Computed values

C3 S1 Ti4 (P6$_3$/mmc) by DFT-LDA => electronic density of states near the Fermi level (within about 0.4 eV) 0.271 states/eV per atom
double perovskite Ba$_2$FeWO$_6$ (Fm$\bar{3}$m), substitutional silver on the iron site, 1 out of 4 by MS1 => electronic density of states near the Fermi level (within about 0.4 eV) 0.196 states/eV per atom, spin polarisation in the vicinity of the Fermi level -81.11 %, total spin moment m$_s$ of the cell 12.94 μB, max. atomic spin moment m$_s$ 3.885 μB
Ba1 Ca1 Ga1 Ir1 (R3m), neutral calcium-on-barium antisite defect, cell size N$_{atoms}$ = 28 by hybrid DFT (HSE06) => electronic density of states near the Fermi level (within about 0.4 eV) 0.645 states/eV per atom
Co2 Cu2 Mo1 Nb3 (P4mm) by hybrid DFT (HSE06) => electronic density of states near the Fermi level (within about 0.4 eV) 0.695 states/eV per atom
N2 Ti1 W1 (P3m1) by r2SCAN+SOC => electronic density of states near the Fermi level (within about 0.4 eV) 0.564 states/eV per atom
Si1 Ti2 (P31m), neutral silicon vacancy (site 2 of 2), cell size N$_{atoms}$ = 27 by DFT (PBEsol) => electronic density of states near the Fermi level (within about 0.4 eV) 0.851 states/eV per atom
Zr2Se (P63/mmc), S substituting for Se, 1 in 8 by MS-B86bl => electronic density of states near the Fermi level (within about 0.4 eV) 0.579 states/eV per atom
Ni3 Ti1 Zn2 (P$\bar{3}$m1), substitutional silver on the zinc site (site 1 of 3), 1 out of 12 by r2SCAN+rVV10 => electronic density of states near the Fermi level (within about 0.4 eV) 0.654 states/eV per atom
L12 FePd$_3$ by optPBE-vdW => electronic density of states near the Fermi level (within about 0.4 eV) 1.063 states/eV per atom, spin polarisation in the vicinity of the Fermi level -54.72 %, max. atomic spin moment m$_s$ 3.173 μB; vs measured: ordered moment 2.73 μB (Cu3Au type, for Fe, 300 K, neutron diffraction and magnetization)
TaRuCoPt (Pmmm), Zn substituting for Co, 1 in 8 by AM05 => electronic density of states near the Fermi level (within about 0.4 eV) 0.741 states/eV per atom
Hf3S2SeTe3 (Cm) by rVV10 => electronic density of states near the Fermi level (within about 0.4 eV) 0.204 states/eV per atom
Ba2 Ga3 Si1 (Fmmm) by DFT (r2SCAN) => electronic density of states near the Fermi level (within about 0.4 eV) 0.422 states/eV per atom
Ag1 Cu4 Dy1 (I$\bar{4}$m2) by DFT (r2SCAN) => electronic density of states near the Fermi level (within about 0.4 eV) 0.942 states/eV per atom, spin polarisation in the vicinity of the Fermi level -49.71 %, max. atomic spin moment m$_s$ 4.770 μB
Ni4 Pt1 Zr1 (F$\bar{4}$3m), neutral nitrogen interstitial, cell size N$_{atoms}$ = 24 by DFT (r2SCAN) => electronic density of states near the Fermi level (within about 0.4 eV) 0.879 states/eV per atom
YScIr (Pnma) by vdW-DF-C09 => electronic density of states near the Fermi level (within about 0.4 eV) 0.899 states/eV per atom
C1 Mo1 N2 Nb2 (P3m1) by HSEsol+SOC => electronic density of states near the Fermi level (within about 0.4 eV) 0.121 states/eV per atom